DFT results

## chlorine at the coincidence interface joining Ru(0001) to β-Si₃N₄(0001), 1 solute per 1.58 nm², 25:3 surface unit cell match, twist angle 30°, Si₃N₄ strain 2.6% and 2.6%
RPBE results
remark: not checked against measurements; an idealized interface, with no sites tried inside the Si3N4
impurity segregation energy from substitutional solution in bulk ruthenium, energetically most favourable site (negative if bound): -2.67 eV

## monoclinic zirconium oxide, Al(Zr) defect, charge 0, spin 1/2, about C1 symmetry, nucleus: O with 3 Zr at 2.05 to 2.20 Å, 2.77 Å from the atom with the most spin
r²SCAN on HSE06 geometries results
remark: a lower, rearranged state exists; in a test radical the isotropic part was over 25% off the all-electron value
isotropic part of the ¹⁷O hyperfine tensor: -10.8 MHz
electron–nuclear dipolar coupling constant T for ¹⁷O (A∥ = A_iso + 2T): -8.75 MHz

## HfO2 in Pca21, F on O's site next to N on O's site, in its lowest form at each charge
HSE06 results
remark: its two charges lie on unlike sites or axes; not checked against measurements
transition level (0/-2) above Ev: 5.66 eV
linear pressure coefficient of ε(0/-2) − E_VBM: 18 meV/GPa
pressure coefficient of the depth of the (0/-2) charge transition level below the conduction band edge: -9 meV/GPa

## gas-phase dissociative electron attachment e⁻ + TiCl3(NHMe) → TiCl2(NHMe) + Cl⁻
PBE0-D3(BJ)//ωB97X-D3(BJ) results
remark: not checked against measurements
reaction threshold energy from thermochemistry at 0 K: 0.52 eV

## amorphous InGaZnO4 of low density (5.24 g/cm³), O atom (bonded to 2 In and 2 Ga; to 2 In and 1 Ga without the defect; 2.82 Å from the defect) at an O vacancy holding two H (charge +2; as one H on metal and a hydroxyl; the missing O was bonded to 1 In, 1 Ga and 1 Zn; nearest metals Ga at 1.6 Å, Zn at 2.0 Å, Zn at 3.0 Å, In at 3.0 Å and In at 3.6 Å)
LAK on r²SCAN geometries results
remark: such values missed their lab check; a learned potential made the glass
¹⁷O quadrupole coupling constant (C_Q): 2.78 MHz

## alpha-aluminium oxide, Hᵢ–Hᵢ center, ground-state structure at each charge state q
HSE06 results
remark: not checked against measurements
minimum principal component of the elastic dipole tensor, charge state +2, Fermi level at the valence band maximum (positive for expansion): 3.9 eV
intermediate principal double-force moment of the defect (elastic dipole, positive = expansive), charge +2, Fermi level at the top of the valence band: 6.2 eV
largest principal value of the elastic dipole tensor in charge state +2 with the Fermi level at the VBM (positive for lattice expansion): 28.2 eV

## bare Ru(0001), reaction HfCp(NMe2)3 → Hf(C5H5)(NMe2)2* + NMe2* (HfCp(NMe2)3 = (cyclopentadienyl)tris(dimethylamido)hafnium) at a full inhibitor layer of butanal (bound by butanal → C4H7O* + ½ H2; 3.8 per nm²), 1.57 nm² cell, gas at 10 Pa
transition-state theory on r²SCAN+rVV10 results
remark: not checked against measurements; an unconfirmed saddle; with estimated vibrations
log10 A (s⁻¹), reaction from the adsorbed state, 250 °C: 8.4
log10[k(250 °C)/s⁻¹] for the adsorbed precursor state reacting: -13.0

## gas-phase dissociative ionization e⁻ + AsHEt → AsEt⁺ + H + 2 e⁻
PBE0-D3(BJ)//ωB97X-D3(BJ) results
remark: not checked against measurements
reaction threshold energy from thermochemistry at 0 K: 11.28 eV

## wurtzite Al0.75Sc0.25N with Be on 2.08% of the cation sites and O on 2.08% of the anion sites, stress-free, one quasi-random Al35Sc12BeN47O cell, single domain
r2SCAN results
remark: the same calculation in r2SCAN+rVV10 missed its lab check
d33: 14.3 pm/V
d31: -5.3 pm/V
d15: -2.3 pm/V
substrate-clamped piezoelectric response d33,f along c: 8.91 pm/V

## gas-phase dissociative ionization e⁻ + AlMe2Cl → AlMe2⁺ + Cl + 2 e⁻
CCSD(T)//ωB97X-D3(BJ) results
remark: not checked against measurements
reaction threshold energy from thermochemistry at 0 K: 11.45 eV

## gas-phase dissociation Ni(dmap) → Ni + dmap, dmap: 1-dimethylamino-2-propoxo
PBE0-D3(BJ)//ωB97X-D3(BJ) results
remark: not checked against measurements; the double hybrid and the other functionals disagree
dissociation energy at 0 K: 3.42 eV

## gas-phase reaction SiMe2F2 → SiMeF2 + Me
r²SCAN-D4//PBE0-D3(BJ) results
bond dissociation enthalpy, ΔH_298: 380.7 kJ mol⁻¹

## wurtzite CoO(0001) with 5.7 bridging OH per nm² (a model of cobalt's native oxide), carrying the product of MoCl5 → MoCl4* + Cl*, reaction MoCl4* + H2 → MoHCl3* + HCl, in-plane cell area 1.40 nm², pressure of the gas 10 Pa
transition-state theory on optB88-vdW//r²SCAN+rVV10 results
remark: not checked against measurements; a lower path may exist; a spin crossing wasn't calculated; other bonds change too; the precursor's own reaction is doubtful; this method nearly closes the oxide's gap
log10 of the net rate per site in s⁻¹ at 150 °C, ignoring competing reactions: -11.2
log10 of the net rate per site in s⁻¹ at 250 °C, ignoring competing reactions: -8.0
log10 of the net rate per site in s⁻¹ at 350 °C, ignoring competing reactions: -5.9
log10 of the net rate per site in s⁻¹ at 450 °C, ignoring competing reactions: -4.4

## the gas-phase reaction Bi(NHMe)3 → BiH(NHMe)2 + HN=CH2
CCSD(T)//PBE0-D3(BJ) results
remark: not checked against measurements
reaction enthalpy at 298 K: 103.2 kJ mol⁻¹

## aqueous reaction H3PO4 + Sc(OH)2(NHSc(OH)2(H2O))(H2O) → Sc(OH)2(OP(O)(OH)2)(H2O) + Sc(OH)2(NH2)(H2O), purely implicit solvation in pure water, undissociated molecules at 1 M
r²SCAN-D4/SMD//B3LYP-D4 results
remark: checked against only a few measurements
Gibbs free energy change for the reaction at 25 °C: -105.3 kJ mol⁻¹

## gas-phase ion-pair formation e⁻ + AlMe2(OH2) → AlMe(OH2)⁺ + CH3⁻ + e⁻
PBE0-D3(BJ)//ωB97X-D3(BJ) results
remark: not checked against measurements
reaction threshold energy from thermochemistry at 0 K: 8.67 eV